First-principles data

formula  symmetry  system  theory  remark  result
ZrSiO₄ (zirconium silicate)  #141  carbon replacing oxygen  r2SCAN meta-GGA  the spin is unsure  unpaired-spin count for q = -2 0.0
rhombohedral barium titanate  #160  interstitial phosphorus  r2SCAN meta-GGA  a lower state may be missing  unpaired-spin count for q = +5 0.0; unpaired-spin count for q = +3 0.0; unpaired-spin count for q = +2 1
cubic zinc selenide  -  interstitial platinum  r2SCAN meta-GGA  the spin is unsure; a lower state may be missing  unpaired-spin count for q = +2 0.0; unpaired-spin count for q = +1 1; unpaired-spin count for q = 0 0.0; on-site magnetic moment of Pt in the +1 charge state, integrated over the PAW sphere 0.35 μB
trigonal lithium niobate  -  boron replacing niobium  r2SCAN meta-GGA  the spin is unsure  unpaired-spin count for q = +4 0.0; unpaired-spin count for q = +3 1; unpaired-spin count for q = -2 0.0; on-site magnetic moment of B in the +3 charge state, integrated over the PAW sphere 0.00 μB
c-boron nitride  -  silver replacing boron  r2SCAN meta-GGA  the spin is unsure  unpaired-spin count for q = 0 2; unpaired-spin count for q = -1 1; unpaired-spin count for q = -2 0.0
Al2SbAs  P-4m2  Nb on Al's site, an ordered alloy  r2SCAN+rVV10  the spin is unsure  unpaired-spin count for q = +1 1; unpaired-spin count for q = 0 2; on-site magnetic moment of Nb in the +1 charge state, integrated over the PAW sphere 0.78 μB; on-site magnetic moment of Nb in the 0 charge state, integrated over the PAW sphere 1.40 μB
ordered Mg₀.₅Zn₀.₅Se  #115  hafnium replacing zinc, alloy with ordered site occupancies  r2SCAN+rVV10  the spin is unsure  unpaired-spin count for q = +2 0.0; unpaired-spin count for q = +1 1; unpaired-spin count for q = 0 0.0; on-site magnetic moment of Hf in the +1 charge state, integrated over the PAW sphere 0.57 μB
ordered Ga₀.₂₅Al₀.₇₅P  #215  silver replacing aluminum, alloy with ordered site occupancies  r2SCAN meta-GGA  the spin is unsure  unpaired-spin count for q = +1 3; unpaired-spin count for q = -1 1; unpaired-spin count for q = -2 0.0; on-site magnetic moment of Ag in the +1 charge state, integrated over the PAW sphere 0.34 μB